BaCdO2 in Pnma, No. 62 / r²SCAN+rVV10 / net magnetic moment: 0.00 μB per atom
fcc copper / r²SCAN+rVV10 / net magnetic moment: 0.00 μB per atom